According to DD-r²SCAN, F on C's site in 3C-SiC in F-43m (net spin 1 μB at charge +2 and 0 μB at charge +1) (remark: one vibration describes it poorly; such values missed their lab check) has a Huang–Rhys factor in charge state +2, starting from the geometry of charge state +1 of 37, an effective vibrational quantum ħΩ at charge +2 along the generalized coordinate Q between charge states +2 and +1 of 26 meV, a Huang–Rhys factor in charge state +1, starting from the geometry of charge state +2 of 14 and an effective vibrational quantum ħΩ at charge +1 along the generalized coordinate Q between charge states +2 and +1 of 36 meV. At the HSE06 level, N on As's site next to a vacancy of As in zinc-blende GaAs in F-43m (net spin 1 μB at charge 0 and 0 μB at charge -1, in a metastable form at charge 0) (remark: one charge is never the lowest (negative U); one vibration describes it poorly; from an extrapolated curve; such values missed their lab check) shows a Huang–Rhys factor in charge state 0, starting from the geometry of charge state -1 of 55. According to HSE06, an oxygen vacancy neighboring a magnesium-for-hafnium substitution in m-HfO2 (O sublattice position coordinated by 3 Hf atoms, mean separation 2.08 Å, total spin magnetization 0 μB (charge state +2), 1 μB (charge state +1)) (remark: one charge is never the lowest (negative U); one vibration describes it poorly; from an extrapolated curve; such values missed their lab check) has a Huang–Rhys factor in charge state +2, starting from the geometry of charge state +1 of 39. At the HISS level, a phosphorus-for-silicon substitution neighboring a boron-for-silicon substitution in α-quartz SiO2 in P3_221 (net spin moment: 1 μB for charge -1, 0 μB for charge -2, metastable defect configuration for charge -1) (remark: one charge is never the lowest (negative U); the pair isn't bound at some charges; one vibration describes it poorly; such values missed their lab check) shows a Huang–Rhys factor in charge state -1, starting from the geometry of charge state -2 of 67, an effective vibrational quantum ħΩ at charge -1 along the generalized coordinate Q between charge states -1 and -2 of 44 meV, a Huang–Rhys factor in charge state -2, starting from the geometry of charge state -1 of 53, an effective vibrational quantum ħΩ at charge -2 along the generalized coordinate Q between charge states -1 and -2 of 54 meV and a PL FWHM (0 K, hole capture, initial charge -2) of 0.51 eV. According to r²SCAN, the hydrogen interstitial neighboring a gallium-for-aluminum substitution in alpha-Al2O3 (net spin moment: 0 μB for charge +1, 1 μB for charge 0, metastable defect configuration for charge +1) (remark: one charge is never the lowest (negative U); one vibration describes it poorly; such values missed their lab check) has a Huang–Rhys factor in charge state +1, starting from the geometry of charge state 0 of 26, an effective vibrational quantum ħΩ at charge +1 along the generalized coordinate Q between charge states +1 and 0 of 158 meV and an effective vibrational quantum ħΩ at charge 0 along the generalized coordinate Q between charge states +1 and 0 of 70 meV.